We ran r2SCAN+rVV10 on the reaction [C4H9S]* + HfCl4 → Cl* + [C4H9S]HfCl3 at a full inhibitor layer of butanethiol (bound by BuSH → C4H9S* + ½ H2; 6.1 per nm²) on bare Co(0001) (1.47 nm² cell) (remark: an inhibitor lifts off the surface, over an unknown barrier; an unconfirmed saddle) and found that its transition-state Bader charge of the reacting Co atom is 0.19 e, its transition-state Bader charge of the reacting S atom is -0.54 e, its transition-state Bader charge of the reacting Hf atom is 2.30 e and its transition-state Bader charge of the reacting Cl atom is -0.65 e.